orthorhombic calcium hydride bromide (#63) by r²SCAN+rVV10 => electron mass (along a) 0.58 m_e, electron mass (along c) 0.60 m_e
tetragonal intermetallic U2Co2Sn (#127) by DFT (r2SCAN) => plasma frequency 2.91 eV, rms Fermi velocity 2.47 ×10⁵ m/s, resistivity times mean free path 16.4 ×10⁻¹⁶ Ω m², lowest plasma frequency 2.77 eV, highest plasma frequency 3.16 eV, resistivity times mean free path along best axis 14.2 ×10⁻¹⁶ Ω m²
rhombohedral Ba2FeWO6 (barium iron tungsten oxide) (#166) by r²SCAN+U => mean electron effective mass 3.70 m_e
trigonal BaAgAlF6 (barium silver aluminum fluoride) (#149) by DFT (r2SCAN) => mean electron effective mass 0.63 m_e
monoclinic LiPb2BiTe4 (lithium lead bismuth telluride) (#10) by r²SCAN+rVV10 => quadrupole coupling size (Bi) 127 MHz, highest NQR line (Bi) 21.1 MHz
MoNi3 (Pmmn) by DFT (r2SCAN) => colour CIELAB (L*) 85, colour CIELAB (a*) 1, colour CIELAB (b*) -3, colour CIELAB (C*) 3
rhombohedral YRhGe2 (yttrium rhodium germanide) (#166) by DFT (r2SCAN) => wavelength (dip in reflectance) 420 nm, reflectance (dip in reflectance) 36 %
orthorhombic Cr2TiO5 (chromium titanium oxide) (#63) by r²SCAN+U => site moments (Cr) 2.40 μB, site moments (Ti) 0.09 μB
monoclinic C12H11CdN9O3 (#5) by r²SCAN+rVV10 => hole density of states mass 11 m_e, effective density of valence states at 300 K 9.6e+20 per cm³, distance to the next valence band 0.00 eV
Co8IrS8 (Fm-3m) by DFT (r2SCAN) => reflectance (450 nm) 56 %, reflectance (550 nm) 58 %, reflectance (633 nm) 55 %, reflectance (650 nm) 54 %
tetragonal Ca3Cu2V3O12 (calcium copper vanadium oxide) (#142) by r²SCAN+U => field gradient Vzz (Cu) 12.1 ×10²¹ V/m², field gradient's asymmetry (Cu) 0.82, quadrupole coupling size (Cu) 64.5 MHz, highest NQR line (Cu) 35.7 MHz
triclinic CuOs2F12 (copper osmium fluoride) (#2) by r²SCAN+U+rVV10 => formation energy -1.96 eV/atom
trigonal ScAgPo2 (#164) by hybrid DFT (HSE06) => calculated band gap 0.71 eV
hexagonal RuNb4S8 (ruthenium niobium sulfide) (#194) by DFT (r2SCAN) (remark: metallic, and in good metals electrons carry most of the heat) => bulk over shear modulus 1.41, longitudinal sound speed 6.21 km/s, transverse sound speed 3.75 km/s, mean sound speed 4.14 km/s, Debye temperature 473 K, minimum lattice thermal conductivity 1.1 W/(m K)
tetragonal intermetallic Co4PdPt5 (#123) by DFT (r2SCAN) => states at the Fermi level 0.73 per eV per atom
monoclinic intermetallic La12Ru2Pt5 (#12) by DFT (r2SCAN) => cohesive energy with spin-orbit coupling 5.17 eV/atom
monoclinic Dy5(BO3)2F9 (#15) by DFT (r2SCAN) => shear modulus 61.9 GPa, Young's modulus 161 GPa, Poisson ratio 0.30, density 7.31 g/cm³, hydrostatic bulk modulus 129 GPa, universal anisotropy index 0.48
YNiIrSi2 (I-4m2) by DFT (r2SCAN) => bulk modulus 161 GPa
monoclinic La4GeBi (#11) by DFT (r2SCAN) => resistivity times mean free path along worst axis 50.8 ×10⁻¹⁶ Ω m²
ScMgZrTi (P4mm) by DFT (r2SCAN) => largest spin moment within a sphere 0.37 μB
trigonal Hg3GeTe2F6 (#164) by r²SCAN with spin–orbit coupling => valence spin splitting 0.00 meV, valence spin splitting coefficient α 0.00 eV Å, conduction spin splitting 0.00 meV, conduction spin splitting coefficient α 0.00 eV Å
RbY(TeO3)2 (Pnma) by DFT (r2SCAN) => electrons per atom (filled shells, Rb 4p) 6.0, band centre from the valence band top (filled shells, Rb 4p) -8.82 eV, electrons per atom (filled shells, Y 4d) 1.2, band centre from the valence band top (filled shells, Y 4d) -2.98 eV, electrons per atom (filled shells, Te 5s) 1.2, band centre from the valence band top (filled shells, Te 5s) -8.05 eV
triclinic C9H8ClNO3 (#2) by r²SCAN+rVV10 => mean Bader charge (C) 0.32 e, mean Bader charge (H) 0.15 e, mean Bader charge (O) -1.07 e, mean Bader charge (N) -0.63 e, mean Bader charge (Cl) -0.22 e
Zr2Ni2Ge (C2/c) by DFT (r2SCAN) => colour CIELAB (L*) 76, colour CIELAB (a*) 4, colour CIELAB (b*) 4, colour CIELAB (C*) 5